{"compound": "Pd8GaGe2", "space_group": "C2/m", "method": "r²SCAN", "absorption of a small sphere in water (400 to 700 nm) [μm²/μm³]": 19, "absorption of a small sphere in water (700 to 1350 nm) [μm²/μm³]": 6.2}